Crystal; Space group; System; Method; Remark; Result; experiment
3C-carborundum; F-43m, cubic; B_{Si} center, total magnetic moment 1 μB for q = 0 and 0 μB for q = -1; DD-r2SCAN; -; "transition level above valence band (0/-1) 0.62 eV; transition level below conduction band (0/-1) 1.98 eV"; SiC (3C, F-43m): defect level above the valence band = 0.3 eV (for B, acceptor, shallow level), defect level above the valence band = 0.73 eV (for B, acceptor)
hexagonal gallium mononitride; -; Ta_{i} center, M_tot = 1 μ_B at q = +2, M_tot = 0 μ_B at q = +1, metastable state at q = +2; r2SCAN; "the same atoms are lower as another defect; this method missed its lab check"; "transition level above valence band (+2/+1) 1.42 eV; transition level below conduction band (+2/+1) 0.94 eV"; -
corundum (aluminum(III) oxide); -; (V_{O}–Ge_{Al}) defect complex, total magnetic moment 1 μB for q = +2 and 0 μB for q = +1; HSE06; one charge is never the lowest (negative U); "transition level above valence band (+2/+1) 2.26 eV; transition level below conduction band (+2/+1) 5.86 eV"; -